According to r²SCAN, monoclinic C5 Ge7 Pb4 in Pm, monoclinic (at 10 GPa) has a V/N of 17.2 Å³ per atom.

At the EAM (force field) level, trigonal Co3 Fe2 in P3m1, trigonal (uniaxially strained by -1% along [0001]) shows a V/N of 11.2 Å³ per atom.

According to PBEsol, NbP2 in C2/m has a V/N of 15.6 Å³ per atom.

According to HSE06, cubic Al1 Pt7 in Fm-3m, cubic (at 6 GPa) has a V/N of 14.6 Å³ per atom.

At the PBEsol level, tetragonal ordered Cs0.5K0.5CuC2 in P4/mmm, tetragonal shows a V/N of 25.3 Å³ per atom.

At the PBEsol level, trigonal Nb1 O9 Ta1 Zn4 in P3c1, trigonal shows a V/N of 10.9 Å³ per atom.

At the r²SCAN+D3(BJ) level, monoclinic C7H3F2As in P2_1/m, monoclinic shows a V/N of 13.3 Å³ per atom.

At the PBEsol level, hexagonal Mg1 Zr8 in P6/mmm, hexagonal shows a V/N of 21.9 Å³ per atom.